r2SCAN predicts that monoclinic C3Sc2V2 (space group C2/m) has a net magnetization of 0.00 μ_B/atom.

r2SCAN predicts that cubic Co2GaGe (space group Fm-3m) has a net magnetization of 0.36 μ_B/atom.

r2SCAN predicts that SrCa2(PO4)2 (space group R-3m) has a net magnetization of 0.00 μ_B/atom.

r2SCAN predicts that LiDy6S8 (space group C2/m) (remark: 4f moments left out) has a net magnetization of 0.00 μ_B/atom.

r2SCAN gives hexagonal Hf2Mg (space group P6_3/mmc) a net magnetization of 0.00 μ_B/atom.

r2SCAN predicts that orthorhombic Cu2K2Te5 (space group Cmcm) has a net magnetization of 0.00 μ_B/atom.

r2SCAN gives tetragonal Fe7Ni5 (space group P4/mmm) a net magnetization of 1.93 μ_B/atom.

r2SCAN gives tetragonal CuGaGeS4 (space group I-4) a net magnetization of 0.00 μ_B/atom.

r²SCAN+rVV10 predicts that triclinic (CH7N4)(N2SO2F5) (space group P-1) has a net magnetization of 0.00 μ_B/atom.

r²SCAN+U predicts that orthorhombic BiCaO5V (space group Pbca) has a net magnetization of 0.00 μ_B/atom.

r2SCAN gives trigonal Co6GeMn5 (space group P-3m1) a net magnetization of 1.75 μ_B/atom.

r²SCAN+U gives monoclinic O9V3Zr (space group Cc) (remark: the magnetic order is undecided) a net magnetization of 0.08 μ_B/atom.

r²SCAN+rVV10 predicts that Ca4Se3Cl2 (space group R-3m) has a net magnetization of 0.00 μ_B/atom.

r2SCAN gives ErPSe4 (space group I41/acd) (remark: 4f moments left out) a net magnetization of 0.00 μ_B/atom.

r2SCAN predicts that Ti2TaMo2 (space group R-3m) (remark: the magnetic order is undecided) has a net magnetization of 0.05 μ_B/atom.

r2SCAN predicts that beta-BBO (BBO) has a net magnetization of 0.00 μ_B/atom.

r2SCAN predicts that ZnIn2O4 (space group Imma) has a net magnetization of 0.00 μ_B/atom.

r2SCAN gives CePt3Si (space group P4mm) (remark: the magnetic order is undecided) a net magnetization of 0.00 μ_B/atom.

r2SCAN predicts that tetragonal Al2CoMn (space group P4/mmm) has a net magnetization of 0.64 μ_B/atom.

r²SCANh predicts that tetragonal Cs2F5V (space group P4/mmm) has a net magnetization of 0.00 μ_B/atom.

r2SCAN predicts that orthorhombic Ge4La3Pd4 (space group Immm) has a net magnetization of 0.00 μ_B/atom.

r²SCAN+rVV10 gives InAl2Sb3 (space group Cc) a net magnetization of 0.00 μ_B/atom.

r2SCAN gives hexagonal Sc3Sn (space group P6_3/mmc) a net magnetization of 0.59 μ_B/atom.

r2SCAN gives hexagonal BLaPt3Rh (space group P6/mmm) (remark: the magnetic order is undecided) a net magnetization of 0.03 μ_B/atom.